Calculated properties

Calculations on As substituting for O (4-fold site) in hexagonal Gd2O3 (space group P-3m1) (1 in 18) with PBEsol yield a total spin moment m_s of the cell of 85 μB and a max. atomic spin moment m_s of 6.879 μB.
Calculations on a neutral In self-interstitial in trigonal InCdTiCl₆ (space group P312) (27-atom cell) with PBEsol yield a total spin moment m_s of the cell of 4 μB and a max. atomic spin moment m_s of 1.035 μB.
With TM, we obtain for Na replacing Sr (8-fold site) in beta-strontium orthosilicate (1 in 8) a total spin moment m_s of the cell of 1 μB and a max. atomic spin moment m_s of 0.358 μB.
Calculations on Zn replacing Al in trigonal AlSnO₃ (space group P3̄1m) (1 in 6) with r²SCAN yield a total spin moment m_s of the cell of 1 μB and a max. atomic spin moment m_s of 0.158 μB.
With r²SCAN, we obtain for the neutral N vacancy (site 2 of 3) in orthorhombic Sr₂LaNbN₄ (space group Pmn2₁) (32-atom cell) a total spin moment m_s of the cell of 1 μB and a max. atomic spin moment m_s of 0.079 μB.
Calculations on Pb replacing Ge in tetragonal Li₂VGeO₅ (space group P4/nmm) (1 in 4) with r²SCAN+rVV10 yield a total spin moment m_s of the cell of 2 μB and a max. atomic spin moment m_s of 0.418 μB.
With AM05, we obtain for neutral H in an interstitial position in trigonal SrSbAsO₆ (space group P312) (27-atom cell) a total spin moment m_s of the cell of 0.984 μB and a max. atomic spin moment m_s of 0.261 μB.
Calculations on a neutral Al antisite on the As site (site 2 of 2) in tetragonal ordered AlP₀.₂₅As₀.₇₅ (space group I4̄2m) (64-atom cell) with r²SCAN yield a total spin moment m_s of the cell of 2 μB and a max. atomic spin moment m_s of 0.358 μB.
With r²SCAN, we obtain for the neutral Pd vacancy (site 1 of 4) in tetragonal Nb₂VPd₉ (space group P4/mmm) (24-atom cell) a total spin moment m_s of the cell of 6.51 μB and a max. atomic spin moment m_s of 2.376 μB.
Calculations on Ge substituting for W in 2H-WSe2 (space group P63/mmc) (1 in 18) with DSH yield a total spin moment m_s of the cell of 2 μB and a max. atomic spin moment m_s of 0.218 μB.
With LDA, we obtain for the neutral S vacancy (site 6 of 6) in rhombohedral Cd₄Hg₃S₆Se (space group R3m) (42-atom cell) a total spin moment m_s of the cell of 0.000 μB and a max. atomic spin moment m_s of 0.000 μB.
Calculations on Fe replacing Co (site 1 of 4) in tetragonal V₂MnCo₉ (space group P4/mmm) (11.1% Fe) with LDA (remark: doubtful: the run may have ended in a false, metastable or unconverged electronic or spin state) yield a total spin moment m_s of the cell of 0.003 μB and a max. atomic spin moment m_s of 0.004 μB.
Calculations on Na replacing Cd in rhombohedral CdAl₂SnO₆ (space group R3) (1 in 7) with PBEsol (remark: doubtful) yield a total spin moment m_s of the cell of 0.343 μB and a max. atomic spin moment m_s of 0.014 μB.
With rev-vdW-DF2, we obtain for the neutral As vacancy (next to 3 Mo) in trigonal ordered W₀.₅Mo₀.₅AsBr (space group P3m1) (24-atom cell) (remark: doubtful) a total spin moment m_s of the cell of 0.196 μB and a max. atomic spin moment m_s of 0.061 μB.
Calculations on Cl replacing Se (site 3 of 7) in trigonal ordered In₀.₂₅Ga₀.₇₅Se₀.₈₇₅S₀.₁₂₅ (space group P3m1) (1 in 21) with r²SCAN (remark: doubtful) yield a total spin moment m_s of the cell of 0.250 μB and a max. atomic spin moment m_s of 0.023 μB.
Calculations on Co substituting for V in Rb2LiVF6 (space group Fm-3m) (1 in 4) with PBEsol yield a total spin moment m_s of the cell of 8.451 μB and a max. atomic spin moment m_s of 2.683 μB.
With r²SCAN+rVV10, we obtain for the neutral Rb vacancy (12-fold site) in monoclinic Rb₅H₃Cl₂ (space group C2/m) (30-atom cell) a total spin moment m_s of the cell of 1 μB and a max. atomic spin moment m_s of 0.087 μB.
With PBEsol, we obtain for the neutral W vacancy (4-fold site) in monoclinic YAgW₂O₈ (space group C2/m) (24-atom cell) a total spin moment m_s of the cell of 2 μB and a max. atomic spin moment m_s of 0.796 μB.
Calculations on Bi replacing Cd (next to 3 S and 1 Se) in triclinic ordered Mg₀.₂₅Cd₀.₇₅S₀.₇₅Se₀.₂₅ (space group P1) (1 in 12) with LDA (remark: doubtful: the moment doesn't fit the electron count, so bands are partly filled on this k-mesh) yield a total spin moment m_s of the cell of 0.833 μB and a max. atomic spin moment m_s of 0.524 μB.
Calculations on a neutral Se self-interstitial in orthorhombic ordered Hf₀.₅Ti₀.₅Se₂ (space group Imma) (24-atom cell) with PBEsol (remark: doubtful: the moment doesn't fit the electron count, so bands are partly filled on this k-mesh) yield a total spin moment m_s of the cell of 1.444 μB and a max. atomic spin moment m_s of 0.478 μB.
With r²SCAN, we obtain for Sn replacing As (site 3 of 3) in monoclinic Ga₂Al₄P₃As₃ (space group Pm) (1 in 6) (remark: doubtful: the moment doesn't fit the electron count, so bands are partly filled on this k-mesh) a total spin moment m_s of the cell of 0.554 μB and a max. atomic spin moment m_s of 0.144 μB.
Calculations on Ni replacing Rh in hexagonal La₇Rh₃ (space group P6₃mc) (1 in 12) with r²SCAN+rVV10 (remark: doubtful: the moment doesn't fit the electron count, so bands are partly filled on this k-mesh) yield a total spin moment m_s of the cell of 5.563 μB and a max. atomic spin moment m_s of 0.127 μB.
Calculations on Ga substituting for Mg in BaMg2FeH8 (space group P-3m1) (1 in 6) with r²SCAN+rVV10 (remark: doubtful) yield a total spin moment m_s of the cell of 0.001 μB and a max. atomic spin moment m_s of 0.000 μB.
With LDA, we obtain for Sn replacing S in monoclinic sulfur trioxide (SO₃) (space group P2₁/c) (1 in 8) a total spin moment m_s of the cell of 2 μB and a max. atomic spin moment m_s of 0.512 μB.
With r²SCAN, we obtain for a neutral La self-interstitial in monoclinic Na₂LaYSe₄ (space group P2/m) (32-atom cell) (remark: doubtful: the moment doesn't fit the electron count, so bands are partly filled on this k-mesh) a total spin moment m_s of the cell of 0.644 μB and a max. atomic spin moment m_s of 0.073 μB.
With PBEsol, we obtain for Sr replacing Na (site 1 of 2) in rhombohedral KNa₂SbCl₆ (space group R3) (1 in 8) a total spin moment m_s of the cell of 1 μB and a max. atomic spin moment m_s of 0.125 μB.
With LDA, we obtain for the neutral Y vacancy (9-fold site) in monoclinic Y₂I₃ (space group C2/m) (30-atom cell) a total spin moment m_s of the cell of 2.994 μB and a max. atomic spin moment m_s of 0.522 μB.
With r²SCAN+D3(BJ), we obtain for a neutral H vacancy in KHBr2 (space group P63/mmc) (32-atom cell) a total spin moment m_s of the cell of 1 μB and a max. atomic spin moment m_s of 0.416 μB.
With r²SCAN+rVV10, we obtain for Cu replacing Ni in rhombohedral BaCo₃NiO₈ (space group R3̄m) (1 in 4) a total spin moment m_s of the cell of 7 μB and a max. atomic spin moment m_s of 0.982 μB.
Calculations on Ga replacing Co in cubic ScCo₄Al (space group F4̄3m) (1 in 16) with SOGGA11 (remark: doubtful) yield a total spin moment m_s of the cell of 10.03 μB.
With r²SCAN+rVV10, we obtain for Bi replacing Mg in orthorhombic magnesium germanium nitride (12.5% Bi) a total spin moment m_s of the cell of 1 μB and a max. atomic spin moment m_s of 0.188 μB.
With LMBJ, we obtain for neutral H in an interstitial position in tetragonal strontium tellurate (SrTeO₄) (space group I4₁/a) (24-atom cell) a total spin moment m_s of the cell of 1 μB and a max. atomic spin moment m_s of 0.242 μB.